Within DFT-r2SCAN, a RhZrMg(001) slab [Pnma, No. 62] (4.1 Å thick) is found to have a surface energy σ of 1.87 J/m2. Within r²SCAN+rVV10, the (100) surface of Ba2LaRh [P4/nmm] (12.3 Å film) is found to have a surface energy σ of 0.68 J/m2. a Co3FeGe(001) slab [Cmcm, No. 63] (4.0 Å thick) was studied in optB88-vdW (remark: doubtful: it includes the strain energy of another functional's geometry), where its surface energy σ equals 2.09 J/m2. Within HISS, the (100) surface of Tl2ZnF4 [I4/mmm] (6.2 Å film) (remark: doubtful: it includes the strain energy of another functional's geometry) is found to have a surface energy σ of 0.33 J/m2. an In2PSb(010) slab [P21/m, No. 11] (5.5 Å thick) was studied in DFT-HSE06 (remark: doubtful: it includes the strain energy of another functional's geometry), where its surface energy σ equals 0.36 J/m2. Within DFT-HSE06, a Ni2Fe2Mn(0001) slab [R-3m, No. 166] (8.0 Å thick) (remark: doubtful: it includes the strain energy of another functional's geometry) is found to have a surface energy σ of 2.20 J/m2. a half-Heusler IrTaGe(110) slab (10.5 Å thick) was studied in DFT-r2SCAN, where its surface energy σ equals 2.60 J/m2. an OsLaRb2O6(110) slab [Fm-3m, No. 225] (6.0 Å thick) was studied in DFT-PBEsol, where its surface energy σ equals 0.74 J/m2.